First-principles data

| compound | symmetry | case | method | result |
|---|---|---|---|---|
| MgIn2SnN4 | I-4 | - | r²SCAN | hydrogenic donor ionization energy ED 9.8 meV; orbit radius of a donor electron in the hydrogenic model 62.9 Å; effective static dielectric constant seen by a point charge 11.6 |
| La31Pb | Pm-3m | - | r²SCAN | ρ_calc 6.45 g/cm3; cohesive energy 3.94 eV per atom; DOS at the Fermi level 1.64 per eV per atom |
| barium iron niobate | Fm-3m, cubic | neutral V_O center | r²SCAN | vacancy-induced change in total magnetic moment 0.10 μ_B |
| Gd2W2O9 | P21/c | - | r²SCAN (on a learned potential's structures, which DFT didn't relax again where its forces were small, with any size correction from that potential's own relaxations) | lowest energy barrier for long-range migration of interstitial H 0.895 eV |
| Hf3BSe3 | P21/m, monoclinic | - | r²SCAN | B0 79 GPa |
| Cu4Ge (copper germanide) | I4/m, tetragonal | H_i center | r²SCAN | single-atom hydrogen binding energy in the host -0.62 eV; partial atomic volume of a single added H atom 4.1 Å³; ΔM_tot of the cell on adding one H atom 0.00 μ_B |
| (10-11)-oriented Hf3GeN2 surface | P63/mmc, hexagonal | - | r²SCAN | surface energy γ 1.79 J m-2 |
| Sc15In32SbO72 | P3, trigonal | - | HSE | calculated fundamental gap including spin–orbit effects 1.84 eV |